Simulation summary

| formula | case | functional | Z*(Ba), mean [e] | Z*(Hf), mean [e] | Z*(O), mean [e] |
|---|---|---|---|---|---|
| monoclinic (P21/c) HfO2 with Ba on 3.12% of the cation sites and compensating vacancies on 1.56% of the O sites | clamped to the polar phase's (001) plane at +3% biaxial strain, in its own lowest orientation, one quasi-random Hf31BaO63 cell | r2SCAN+rVV10 | 2.89 | 5.11 | -2.56 |